Computed values

monoclinic ZrO2 (space group P21/c), Sr on Zr's site, charge -1, spin 1/2, about C1 symmetry, nucleus: Zr with 7 O at 2.03 to 2.44 Å, 2.04 Å from the atom with the most spin; HSE06 (remark: this charge is never the stable one; the isotropic part lacks core polarization); b(⁹¹Zr) (axial hf coupling, A∥ = a + 2b): 0.79 MHz